{"compound": "orpiment (As2S3)", "space_group": "P21/c", "experiment": "band gap 2.5 eV (monoclinic); As2S3 (phase not stated): smallest direct gap 2.9 eV (single crystal, optical absorption and reflectivity)", "method": "HSE06 hybrid DFT", "computed minimum direct band gap [eV]": 2.94, "computed Eg (with SOC) [eV]": 2.72}
{"compound": "cubic La3YO6", "space_group": "Ia-3, #206", "method": "HSE06 hybrid DFT", "computed minimum direct band gap [eV]": 4.80, "computed Eg (with SOC) [eV]": 4.54, "ρ [g cm⁻³]": 5.75, "decomposition energy (negative if stable) [meV/atom]": 21}
{"compound": "orthorhombic Ti3SnO8", "space_group": "Cmmm, #65", "method": "r2SCAN meta-GGA", "ρ [g cm⁻³]": 4.99, "decomposition energy (negative if stable) [meV/atom]": 35, "crystal binding energy relative to isolated atoms [eV per atom]": 6.24}
{"compound": "CsCl-type ZrRu", "method": "r2SCAN meta-GGA", "ρ [g cm⁻³]": 9.22, "decomposition energy (negative if stable) [meV/atom]": -218, "crystal binding energy relative to isolated atoms [eV per atom]": 6.71, "density of states at the Fermi level [per eV per atom]": 0.23}